beta-Ga₂O₃ (C2/m), complex of substitutional calcium on the gallium site and an oxygen vacancy defect (Ca_Ga–Vac_O), O site: 3-fold Ga coordination, mean distance 1.91 Å, Ga site: 6-fold O coordination, mean distance 2.00 Å, net moment 0 μB (q = +1) and 1 μB (q = 0)
functional: r2SCAN + one-dimensional multiphonon theory with HSE06 coupling
remark: one charge is never the lowest (negative U); one vibration describes it poorly; from an extrapolated curve; other routes probably dominate; such values missed their lab check badly, and real capture can be far faster
σ_n (direct multiphonon, 300 K, q = +1): 3.9e-21 cm²

alpha-Al₂O₃ (R-3c), complex of substitutional silicon on the aluminum site and an interstitial hydrogen atom (Si_Al–Hᵢ), total spin moment of 1 μB in the +1 charge state and 0 μB in the 0 charge state, with a metastable structure in the +1 charge state
functional: HISS + one-dimensional multiphonon theory with HSE06 coupling
remark: one charge is never the lowest (negative U); other routes probably dominate; such values missed their lab check badly, and real capture can be far faster
σ_n (direct multiphonon, 300 K, q = +1): 1.4e-15 cm²

Si, complex of a substitutional indium impurity and a substitutional selenium impurity (In_Si–Se_Si), μ_tot(q = +1) = 0 μB, μ_tot(q = 0) = 1 μB
functional: r2SCAN + one-dimensional multiphonon theory with HSE06 coupling
remark: from an extrapolated curve; other routes probably dominate; such values missed their lab check badly, and real capture can be far faster
σ_n (direct multiphonon, 300 K, q = +1): 7.8e-15 cm²

beta-Si₃N₄, complex of substitutional boron on the silicon site and substitutional carbon on the silicon site (B_Si–C_Si), total spin moment of 2 μB in the +1 charge state and 1 μB in the 0 charge state, with a metastable structure in the +1 charge state
functional: DD-r2SCAN + one-dimensional multiphonon theory with HSE06 coupling
remark: from an extrapolated curve; such values missed their lab check badly, and real capture can be far faster
hole-capture cross section of the 0 charge state at 300 K, direct multiphonon process: 1.9e-14 cm²

monoclinic ZrO₂ (P2₁/c), interstitial carbon atom (Cᵢ), total spin moment of 0 μB in the +4 charge state and 1 μB in the +3 charge state, with a metastable structure in the +3 charge state
functional: HSE06 + one-dimensional multiphonon theory
remark: one charge is never the lowest (negative U); the host also self-traps holes; the repulsion is overstated; such values missed their lab check badly, and real capture can be far faster
hole-capture cross section of the +3 charge state at 300 K, direct multiphonon process: 1.8e-23 cm²
hole-capture cross section of the +3 charge state at 450 K, direct multiphonon process: 2.8e-22 cm²
hole trapping coefficient at 300 K via direct multiphonon emission, trap charge state +3 prior to capture: 1.2e-16 cm³/s
activation energy of the hole capture cross section near 300 K for charge state +3: 0.18 eV

ordered Hf₀.₅Zr₀.₅O₂ (Pc), complex of substitutional magnesium on the hafnium site and an oxygen vacancy defect (Mg_Hf–Vac_O), on the O sublattice with 2 Hf and 1 Zr neighbours, average bond length 2.11 Å, total magnetization 0 μB for q = 0 and 1 μB for q = -1
functional: r2SCAN + one-dimensional multiphonon theory with HSE06 coupling
remark: near or past the s-wave limit, so it only shows fast capture; such values missed their lab check badly, and real capture can be far faster
σ_n (direct multiphonon, 300 K, q = 0): 3.1e-14 cm²

monoclinic HfO2 (P21/c), W on Hf's site next to interstitial H, net spin 2 μB at charge -1 and 1 μB at charge -2, in a metastable form at charge -1
functional: DD-r2SCAN + one-dimensional multiphonon theory with HSE06 coupling
remark: such values missed their lab check badly, and real capture can be far faster
σ_n (direct multiphonon, 300 K, q = -1): 1.5e-17 cm²

bixbyite In2O3 (Ia-3), Se on O's site, net spin 0 μB at charge +6 and 1 μB at charge +5
functional: DD-r2SCAN + one-dimensional multiphonon theory with HSE06 coupling
remark: it has rearranged away from the named sites; one charge is never the lowest (negative U); an unsure charge correction; one vibration describes it poorly; from an extrapolated curve; near or past the s-wave limit, so it only shows fast capture; such values missed their lab check badly, and real capture can be far faster
σ_n (direct multiphonon, 300 K, q = +6): 6.6e-13 cm²

AlN, substitutional chlorine on the nitrogen site (Cl_N), μ_tot(q = +2) = 0 μB, μ_tot(q = +1) = 1 μB
functional: HSE06 + one-dimensional multiphonon theory
remark: from an extrapolated curve; near or past the s-wave limit, so it only shows fast capture; such values missed their lab check badly, and real capture can be far faster
σ_n (direct multiphonon, 300 K, q = +2): 3.1e-12 cm²
σ_n (direct multiphonon, 150 K, q = +2): 6.6e-12 cm²
σ_n (direct multiphonon, 450 K, q = +2): 1.9e-12 cm²
direct multiphonon electron capture coefficient at 300 K for the defect in charge state +2: 6.6e-05 cm³/s
E_a of the electron capture cross section around 300 K, defect initially in charge state +2: -0.03 eV

tetragonal SrTiO₃ (I4/mcm), substitutional chromium on the titanium site (Cr_Ti), μ_tot(q = 0) = 2 μB, μ_tot(q = -1) = 3 μB
functional: DD-r2SCAN + one-dimensional multiphonon theory with HSE06 coupling
remark: the carrier changes its orbital on the way; depends on the cell's size; may include a distortion of the host itself; from an extrapolated curve; other routes probably dominate; such values missed their lab check badly, and real capture can be far faster
hole-capture cross section of the -1 charge state at 300 K, direct multiphonon process: 8.5e-16 cm²

4H-SiC (P6₃mc), complex of substitutional phosphorus on the carbon site and a carbon vacancy defect (P_C–Vac_C), C(h)–C(h) pair, M = 1 μB (q = 0), M = 0 μB (q = -1)
functional: DD-r2SCAN + one-dimensional multiphonon theory with HSE06 coupling
remark: one charge is never the lowest (negative U); the carrier changes its orbital on the way; from an extrapolated curve; other routes probably dominate; such values missed their lab check badly, and real capture can be far faster
hole-capture cross section of the -1 charge state at 300 K, direct multiphonon process: 6.5e-23 cm²

rutile TiO₂ (P4₂/mnm), substitutional rhodium on the titanium site (Rh_Ti), spin moment 2 μB at q = +1, 1 μB at q = 0, metastable structure at q = +1 and 0
functional: r2SCAN + one-dimensional multiphonon theory with HSE06 coupling
remark: depends on the cell's size; the host also self-traps holes; other routes probably dominate; such values missed their lab check badly, and real capture can be far faster
hole-capture cross section of the 0 charge state at 300 K, direct multiphonon process: 2.3e-17 cm²

hexagonal La₂O₃, substitutional copper on the lanthanum site (Cu_La), μ_tot(q = 0) = 0 μB, μ_tot(q = -1) = 1 μB
functional: r2SCAN + one-dimensional multiphonon theory with HSE06 coupling
remark: it has rearranged away from the named sites; the host also self-traps holes; other routes probably dominate; such values missed their lab check badly, and real capture can be far faster
hole-capture cross section of the -1 charge state at 300 K, direct multiphonon process: 5.4e-15 cm²

GaN, complex of substitutional indium on the gallium site and a gallium vacancy defect (In_Ga–Vac_Ga), total spin moment of 2 μB in the -1 charge state and 1 μB in the -2 charge state, with a metastable structure in the -2 charge state
functional: HSE06 + one-dimensional multiphonon theory
remark: the carrier changes its orbital on the way; from an extrapolated curve; other routes probably dominate; such values missed their lab check badly, and real capture can be far faster
σ_n (direct multiphonon, 300 K, q = -1): 1.4e-21 cm²
σ_n (direct multiphonon, 150 K, q = -1): 2e-22 cm²
σ_n (direct multiphonon, 450 K, q = -1): 5.3e-21 cm²
direct multiphonon electron capture coefficient at 300 K for the defect in charge state -1: 3.6e-14 cm³/s
E_a of the electron capture cross section around 300 K, defect initially in charge state -1: 0.08 eV
hole-capture cross section of the -2 charge state at 300 K, direct multiphonon process: 1.6e-21 cm²